Computed values

Ga on N's site in wurtzite GaN (P63mc) (charge -1, spin 1/2, about Cs symmetry, nucleus: Ga with 4 N at 1.91 to 1.95 Å, 4.94 Å from the atom with the most spin, mean of 2 alike) was studied in DD-PBE0 on HSE06 geometries (remark: the isotropic part lacks core polarization), where its A_iso(⁶⁹Ga) equals 34.3 MHz and its ⁶⁹Ga anisotropic hyperfine parameter b (A∥ = a + 2b) equals 2.65 MHz. A vacant Ga site (Va_Ga) in β-Ga2O3 (charge -1, spin 1, on the Ga site with 4 O at a mean 1.84 Å, about C2h symmetry, nucleus: Ga with 4 O at 1.82 to 1.88 Å, 3.24 Å from the atom with the most spin, mean of 4 alike) was studied in HSE (remark: the isotropic part lacks core polarization), where its A_iso(⁶⁹Ga) equals -1.53 MHz and its ⁶⁹Ga anisotropic hyperfine parameter b (A∥ = a + 2b) equals 0.20 MHz.